MACE-MPA-0 (machine-learned potential) predicts that Sn2Si5C (space group I-4) (+1.2% biaxial strain in the (001) plane) has a V/N of 21 Å³/atom. SCAN predicts that ordered Si0.25Ge0.75 (space group P3m1) (+3% biaxial strain in the (0001) plane) has an elastic strain energy of 22.76 meV atom⁻¹ and an average in-plane stress (σ_xx + σ_yy)/2 (tensile > 0) of 5.174 GPa. HSE06 hybrid DFT gives Ti3Nb3CN5 (space group P3m1) a DOS near E_F (about ±0.4 eV) of 0.352 states/eV per atom. BEEF-vdW gives CaLaY2Te4 (space group P2/m) an enthalpy of formation of -1.4 eV per atom. DFT (PBEsol) gives Ta2MnSe4 (space group C2/m) (spins up-up-down) a magnetization M of 0.2 Bohr magnetons per atom. WC predicts that Y2HfZrZn12 (space group P-6m2) has a DOS near E_F (about ±0.4 eV) of 0.442 states/eV per atom. HISS gives Ti4MoGeSi2 (space group Imm2) (+2.4% biaxial strain in the (001) plane) a DOS near E_F (about ±0.2 eV) of 0.439 states/eV per atom, an elastic strain energy of 10.02 meV atom⁻¹ and an average in-plane stress (σ_xx + σ_yy)/2 (tensile > 0) of 4.545 GPa. HSE06 hybrid DFT gives carbon diselenide (space group Pa-3) (remark: doubtful: it includes the strain energy of another functional's geometry) an energy per atom referenced to the P42/mnm structure of -10.68 meV atom⁻¹.